Calculated properties

formula & space group & system & method & remark & result \\
\hline
LaBiO2I2 & P4mm & - & DFT-r2SCAN & - & harmonic average of the effective mass of holes over crystal directions 0.738 m_e \\
CdAsP & I2$_1$2$_1$2$_1$, No. 24 & - & vdW-DF3-opt2 & - & formation energy -0.05 eV per atom \\
SrAlSi & I41md & - & DFT-r2SCAN & - & volume 24.4 Å^3/atom \\
CsRb$_2$BiF$_6$ & R3, No. 146 & -0.5% biaxial strain in the (0001) plane & HSEsol & - & calculated bandgap 6.19 eV \\
CaMo$_2$O$_5$ & P2$_1$/m, No. 11 & +3% biaxial strain in the (100) plane & LDA+U & - & N(E) within ~0.4 eV of E$_F$ 0.462 states/eV per atom \\
Ga$_3$AlP$_4$ & I$\bar{4}$2m, No. 121 & - & DFT-r2SCAN & - & relative permittivity ε$_r$ (electronic contribution, averaged over directions) 8.817; n$_∞$ (orientational average) 2.969 \\
SnGe$_3$SeTe$_3$ & Pm, No. 6 & -0.5% biaxial strain in the (001) plane & r2SCAN+rVV10 & without LO-TO splitting & highest optical phonon frequency at Γ 214 1/cm \\
ZrCl$_4$ & I$\bar{4}$2m, No. 121 & - & GLLB-SC & - & calculated bandgap 7.27 eV \\